Simulation summary

Ru (space group P6₃/mmc), atomic oxygen adsorbed on the (0001) surface, unreconstructed, with the B step (close-packed, with a triangular microfacet), on the vicinal (01-19) surface with terraces 10.5 Å wide on average, between A and B steps in turn, one O per 8.1 Å of step, with O at the step, bonded to 2 Ru of the step's edge; DFT (PBEsol) (remark: converged only to about 0.04 eV); WF shift vs. the pristine surface 0.18 eV
clean W(110), reaction Mo(cht)(CO)3 → C10H7MoO3* + H* (by C-H scission; Mo(cht)(CO)3 = tricarbonyl(cycloheptatriene)molybdenum) at a full inhibitor layer of (dimethylamino)trimethylsilane (bound by SiMe3(NMe2) → SiC5H14N* + ½ H2; 2.0 per nm²), less one molecule per cell,, 1.48 nm² cell; r2SCAN+rVV10 (remark: not checked against measurements; other bonds change too); reaction energy from the separated reactants to the adsorbed products -6.29 eV
amorphous SiO2 with 4.1 OH per nm², band of the Si-O stretch of OH bonded to Si (mixed with the motion of the slab's own bonds; the lower in wavenumber of 2 such; one mode per cell) at the reacting site before the step O-H* + Si2Cl6 → O-Si(SiCl3)Cl2* + HCl (SiCl3 = trichlorosilyl), 1.5 nm² cell; DFT (PBEsol) (remark: not checked against measurements; one small patch, and a learned potential made the glass; less sure, as it couples to atoms that were held; rough, from few k-points); in-plane infrared intensity Ix + Iy per cell 77 km/mol
gaseous In(NH2)2⁻, singlet, anion of: diamidoindium; ωB97X-D3(BJ); zero point energy (ZPE) 1.285 eV; lowest harmonic vibrational frequency 152 1/cm; maximum harmonic vibrational wavenumber 3598 1/cm
gaseous fluorodimethylaluminium (AlMe2F), F atom (bonded to Al), isolated molecule; PBEsol ΔSCF on r2SCAN+rVV10 geometries (remark: its lab check passed, but lacked some of these elements); F 1s photoelectron peak position on a vacuum-referenced binding-energy scale calibrated with one experimental line 691.36 eV; F 1s binding energy shift relative to F bonded to H in gas-phase HF -2.95 eV
clean Pt(111), reaction MoCl5 → MoCl4* + Cl* at a full inhibitor layer of aniline (bound by aniline → aniline*; 1.8 per nm²), less one molecule per cell,, 1.67 nm² cell, gas at 10 Pa; transition-state theory on r2SCAN+rVV10 (remark: not checked against measurements; the product can fall back, so it assumes a further step that takes 1 s; with estimated vibrations); log10 of the site-normalised net rate (s⁻¹) at 250 °C, parallel reactions not considered -0.6; log10 of the site-normalised net rate (s⁻¹) at 400 °C, parallel reactions not considered -0.3; log10 of the site-normalised net rate (s⁻¹) at 550 °C, parallel reactions not considered -0.1
cation-deficient wurtzite Al₀.₇₅Sc₀.₂₅N with 4.17% of cation sites vacant to compensate Ge on 12.5% of cation sites, stress-free, one quasi-random Al28Sc12Ge6N48 cell, single domain; DFT (LDA) (remark: the same calculation in r2SCAN+rVV10 missed its lab check); piezoelectric coefficient d33 15.7 pm/V; piezoelectric coefficient d31 -5.2 pm/V; piezoelectric coefficient d15 -3.3 pm/V; d33,f (clamped film, along c) 10.45 pm/V
GaP, P vacancy next to a Ga vacancy, charge +2, spin 1, about Cs symmetry, nucleus: P with 3 Ga at 2.35 to 2.36 Å, 3.67 Å from the atom with the most spin, mean of 2 alike; r2SCAN on HSE06 geometries (remark: the isotropic part lacks core polarization); isotropic component of the phosphorus-31 hyperfine tensor 259 MHz; ³¹P anisotropic hyperfine coupling constant b (A∥ = a + 2b) 63.5 MHz
Al/Sc-terminated Al₃Sc(111) with one outermost Al atom replaced by I, I relaxes off the site; BEEF-vdW on rescaled rev-vdW-DF2 geometries (remark: the same calculation in rev-vdW-DF2 missed its lab check on pure metals); I-for-Al substitutional energy with μ(I) = E(HI, gas) − ½E(H₂, gas) and μ(Al) = E(solid Al) per atom -0.80 eV; seg. energy (ref. like site at depth 4.9 Å, negative favors this site) -3.16 eV
amorphous Al2O3 on amorphous SiO2, O atom (bonded to 1 Si at 1.60 Å and 1 Al at 1.76 Å with an angle of 143°; 1.4 Å into the amorphous SiO2 from the interface) in a stack; HSE06 ΔSCF (remark: atoms' shifts narrowly missed their lab check; one small model of the interface; includes this model's interface dipole); O 1s core-level shift with respect to the mean binding energy in the a-Al₂O₃ interior -0.62 eV
gaseous Ru(CO)4(N2), name: tetracarbonyl(dinitrogen)ruthenium; ωB97X-D3(BJ); largest carbon–ruthenium–nitrogen bond angle 180 deg
amorphous phase of InGaZnO₄ (270 K/ps quench), O atom (bonded to 2 In and 1 Ga; 3.38 Å from the defect) at an O vacancy holding one H (charge +1; as H on metal; the missing O was bonded to 1 In and 3 Zn; nearest metals Zn at 1.9 Å, Zn at 2.3 Å, In at 2.6 Å, Zn at 2.9 Å and Ga at 3.2 Å); DFT (r2SCAN) (remark: not checked against measurements; a learned potential made the glass; includes a lasting rearrangement of the glass; without the cell's charged background, about 0.2 eV higher per unit of positive charge; with the core hole its sign may differ); initial-state oxygen 1s core-electron binding energy minus its mean value in the film without defects 0.08 eV; defect-induced initial-state shift in the O 1s binding energy of the same atom -0.17 eV
beta-Ga₂O₃ (space group C2/m), O self-interstitial next to interstitial H, in its lowest form at each charge; hybrid DFT (HSE06) (remark: the pair may not be bound; the supercell may bias an open shell's anisotropy; not checked against measurements); (+2/+1) charge transition level above the VBM at -1.5% hydrostatic volume change 0.863 eV; (+2/+1) charge transition level above the VBM at +1.5% hydrostatic volume change 0.912 eV; CTL (+2/+1) referenced to the valence band edge, -2% in-plane biaxial strain on (001) 0.876 eV; CTL (+2/+1) referenced to the valence band edge, +2% in-plane biaxial strain on (001) 0.772 eV; (+2/+1) charge transition level above the VBM at -1% strain under uniaxial stress along [100] 0.870 eV; (+2/+1) charge transition level above the VBM at +1% strain under uniaxial stress along [100] 0.897 eV
intermediate in the aqueous cleavage of the Zn-O bond of Zn(OH)(H2O)2-OIn(OH)2(H2O) (a cluster model of an oxide of In, Ga, Zn or Sn, such as IGZO or ITO) by HCl, 3 further explicit waters, etchant at 1 mol/L, its parts already together, a path on which the metal first binds the new group; at this point: with the bond whole and a new group other than water on the metal; ωB97M-V/SMD//B3LYP-D4; Zn-O Wiberg bond order (bond to the leaving group) 0.14; net atomic charge of the zinc centre from intrinsic atomic orbitals 1.52 e; IAO charge on the leaving O -0.99 e; Wiberg bond order (WBO) of the new zinc–chlorine bond 0.30
gaseous WCp(CO)2(NO), name: dicarbonyl(cyclopentadienyl)(nitrosyl)tungsten; binary-encounter-Bethe (BEB) theory on Hartree-Fock orbitals with an ωB97M-V threshold (remark: not checked against measurements; Hartree-Fock's electronic state may differ from DFT's); total electron impact ionisation cross-section at 50 eV 21.0 Å²; total electron impact ionisation cross-section at 70 eV 22.8 Å²; total electron impact ionisation cross-section at 100 eV 22.7 Å²; total electron impact ionisation cross-section at 200 eV 18.7 Å²; total electron impact ionisation cross-section at 500 eV 11.3 Å²; total electron impact ionisation cross-section at 1000 eV 6.94 Å²
thermal ALD of IrAl on Al/Ir-terminated IrAl(110) from Ir(acac)3, then Al(CH3CH(CH2)CH3)3, doses: 10 Pa for 2 s then 100 Pa for 10 s, with 5 s purges, acac: acetylacetonate; a mean-field microkinetic model on r2SCAN+rVV10//rev-vdW-DF2 (worse than guessing on published processes) (remark: this model missed its lab check; the model has no sink for the precursor's carbon, so any that stays limits growth; no growth of IrAl, with solid C favoured; that may be false, as this functional puts deposition too far uphill); net number of Al atoms deposited per unit area per cycle at 200 °C 0.00 atoms/nm²; net number of Ir atoms deposited per unit area per cycle at 200 °C 0.00 atoms/nm²; net number of Al atoms deposited per unit area per cycle at 400 °C 0.00 atoms/nm²; net number of Ir atoms deposited per unit area per cycle at 400 °C 0.00 atoms/nm²